Computed values

## K2Ti12O25 in P1
HSE06, of the electrons alone, at long wavelengths results
birefringence: 0.198
refractive index: 2.108

## BaAlBO4 in Cm
HSE06, of the electrons alone, at long wavelengths results
birefringence: 0.025
refractive index: 1.665

## GaAl4Sb5 in Imm2
HSEsol, of the electrons alone, at long wavelengths results
birefringence: 0.010
refractive index: 3.248

## BaNb2O6 in Pmma
r²SCANh, of the electrons alone, at long wavelengths results
birefringence: 0.270
refractive index: 2.220

## Ca2Ga2O5 in Ima2
r²SCAN, of the electrons alone, at long wavelengths results
birefringence: 0.026
refractive index: 1.902

## Tb4O4S3 in Amm2
r²SCANh, of the electrons alone, at long wavelengths results
birefringence: 0.475
refractive index: 2.290

## AlTi2O5 in Cmc21
HSE06, on the structure from r²SCAN+U, of the electrons alone, at long wavelengths results
birefringence: 0.222
refractive index: 2.190

## pseudowollastonite-type BaGeO3
r²SCANh, of the electrons alone, at long wavelengths results
birefringence: 0.058
refractive index: 1.679
observed: BaGeO3 (hexagonal): refractive index = 1.726 (at 589 nm, greatest principal value)

## BaZnO2 in P3121
HSE06, of the electrons alone, at long wavelengths results
birefringence: 0.006
refractive index: 1.898

## FeSi-type RuSi in P213
r²SCAN0, of the electrons alone, at long wavelengths results
birefringence: 0.000
refractive index: 4.166

## ordered Hg0.25Zn0.75Te in I-42m
r²SCAN, of the electrons alone, at long wavelengths results
birefringence: 0.033
refractive index: 2.979

## RbLaO2 in R-3m
r²SCANh, of the electrons alone, at long wavelengths results
birefringence: 0.140
refractive index: 1.846

## LiPbP3O9 in P-1
r²SCANh, of the electrons alone, at long wavelengths results
birefringence: 0.029
refractive index: 1.678

## ordered BeSn0.5Ge0.5P2 in I-4
r²SCANh, of the electrons alone, at long wavelengths results
birefringence: 0.042
refractive index: 3.033

## Ba3Er4O9 in R32
r²SCANh, of the electrons alone, at long wavelengths results
birefringence: 0.030
refractive index: 1.935

## Ti3GeO8 in Cmmm
r²SCANh, of the electrons alone, at long wavelengths results
birefringence: 0.205
refractive index: 2.393